Simulation summary

β-BaB2O4
functional: r2SCAN
formation energy from the elements: -2.89 eV/atom

(310) cubic Sm3Au3Bi4 surface (space group I-43d, no. 220)
functional: r2SCAN
remark: may be polar
surface energy γ: 0.84 J/m^2

tetragonal CuAg5 (space group P4/mmm, no. 123)
functional: r2SCAN
formation energy from the elements: 0.04 eV/atom

BaCuB2O5 (space group C2)
functional: a test of r2SCAN+U's magnetic order (no splitting calculated)
remark: not an altermagnet
HSE06-calculated average altermagnetic (AM) splitting of opposite-spin bands: 0.000 eV

(100) cubic ZrAs surface (space group Fm-3m, no. 225)
functional: r2SCAN
E_vac − EF: 3.75 eV

HfZrSeS5 (space group Pm)
functional: r2SCAN+rVV10
mean atomic volume: 21.3 Å3/atom

(110) orthorhombic NbSi surface (space group Pnma, no. 62)
functional: r2SCAN
E_vac − EF: 4.10 eV

trigonal Ca3Ni2H9 (space group P-3m1, no. 164)
functional: r2SCAN
remark: the crystal is unstable
decomposition energy per H2 released: 0.49 eV per molecule